Be2ZnSe3 in Cc (biaxially strained by +1.2% in the (001) plane) was studied in r2SCAN, where its frequency of the lowest Γ-point optical mode (negative values denote imaginary frequencies) equals 78.25 cm-1, its average high-frequency dielectric constant equals 5.849 and its direction-averaged n(0) equals 2.418. Within PBEsol, Ag2ZnIn in I-4m2 is found to have a frequency of the lowest Γ-point optical mode (negative values denote imaginary frequencies) of 84.76 cm-1, an ab-plane electron-phonon resistivity at room temperature of 8.730 uOhm cm, a phonon-limited resistivity along the c axis at room temperature of 14.28 uOhm cm, an EPC constant λ of 0.414 and an electron MFP at room temperature of 11.99 nm. BaSrZnGe in Amm2 was studied in HSE06, where its frequency of the lowest Γ-point optical mode (negative values denote imaginary frequencies) equals 75.42 cm-1. Within HSE06, Cd3Mg2STe4 in R3m is found to have a frequency of the lowest Γ-point optical mode (negative values denote imaginary frequencies) of 23.84 cm-1. Within r2SCAN, Ba2Sb2O7 in Imma (with the lattice vectors of Sr2Sb2O7) is found to have a frequency of the lowest Γ-point optical mode (negative values denote imaginary frequencies) of 54.23 cm-1. K4Na2PBi in P-6m2 was studied in HISS, where its frequency of the lowest Γ-point optical mode (negative values denote imaginary frequencies) equals 49.20 cm-1. Pd2AgZn in P4/mmm was studied in r2SCAN, where its frequency of the lowest Γ-point optical mode (negative values denote imaginary frequencies) equals 108.3 cm-1. K2NiF4-type Rb2CdCl4 was studied in r2SCAN, where its frequency of the lowest Γ-point optical mode (negative values denote imaginary frequencies) equals 40.84 cm-1, its average high-frequency dielectric constant equals 2.636, its direction-averaged n(0) equals 1.624 and its birefringence (n_e − n_o) equals -0.024.